First-principles data

[DFT (PBE)] YRh5 (P6/mmm): shear modulus = 77 GPa, Young's modulus = 201 GPa
[DFT (r2SCAN)] GaCuLaBaO₅ (Cc, #9): shear modulus = 49 GPa, Young's modulus = 128 GPa
[DFT (r2SCAN)] TiLi₂Se₃ (C2/m, #12): shear modulus = 29 GPa, Young's modulus = 71 GPa
[DFT (r2SCAN)] Al₅Ti₂Si (P-4m2, #115): shear modulus = 105 GPa, Young's modulus = 245 GPa